Calculations on MnCs2F2Cl4 (I4/mmm) with r2SCAN+SOC yield a largest atomic spin magnetic moment of 2.942 Bohr magnetons and a maximum absolute m_orb over all atomic sites of 0.000 Bohr magnetons.
Calculations on UAg3O4 (I4/mmm) with TASK yield a largest atomic spin magnetic moment of 1.172 Bohr magnetons.
Calculations on barium iron tantalate (Fm-3m) with PBEsol+U+SOC (remark: not the ground state) yield a largest atomic spin magnetic moment of 4.287 Bohr magnetons and a maximum absolute m_orb over all atomic sites of 0.018 Bohr magnetons.
Calculations on HfVS3Se (P3m1) with HSE06+D3(BJ) yield a largest atomic spin magnetic moment of 1.626 Bohr magnetons.
With HSE, we obtain for MoCrLa2O8 (C2) (+3% strain along the [001] axis, no transverse cell relaxation) a largest atomic spin magnetic moment of 1.676 Bohr magnetons.
Calculations on NiMg3O4 (Pm-3m) (+3% [110] uniaxial strain) with SCAN+rVV10 yield a largest atomic spin magnetic moment of 1.567 Bohr magnetons.
With HSEsol, we obtain for MnSeF (P3m1) a largest atomic spin magnetic moment of 4.168 Bohr magnetons.
Calculations on Mo2CrLi3O6 (C2/m) with LAK (remark: not the ground state; doubtful) yield a largest atomic spin magnetic moment of 2.614 Bohr magnetons.
With DFT-LDA, we obtain for CoSiSO2 (Pmc21) (at 4 GPa) a largest atomic spin magnetic moment of 0.937 Bohr magnetons.
Calculations on alpha-bismuth ferrite (ε_biax = -1% in the (10-10) plane) with AM05 yield a largest atomic spin magnetic moment of 3.628 Bohr magnetons. When unstrained BiFeO3 (R3c) is measured, the ordered moment is 3.8 μB (for Fe, approximate).
With r2SCAN+rVV10, we obtain for NiCoLa2O6 (R-3) a largest atomic spin magnetic moment of 1.462 Bohr magnetons.
With r2SCAN+SOC, we obtain for RuNaF6 (R-3) a largest atomic spin magnetic moment of 2.185 Bohr magnetons and a maximum absolute m_orb over all atomic sites of 0.032 Bohr magnetons.
Calculations on CoCa2O3 (P-3m1) with optB88-vdW yield a largest atomic spin magnetic moment of 2.541 Bohr magnetons.
With HISS, we obtain for In2CuO4 (P4/ncc) (remark: not the ground state) a largest atomic spin magnetic moment of 0.718 Bohr magnetons.
Calculations on VRb2F4 (I4/mmm) (ε_biax = +0.5% in the (001) plane) with WC yield a largest atomic spin magnetic moment of 2.679 Bohr magnetons.
Calculations on Zr2Pr2O5S2 (I4/mmm) with r²SCAN yield a largest atomic spin magnetic moment of 1.857 Bohr magnetons.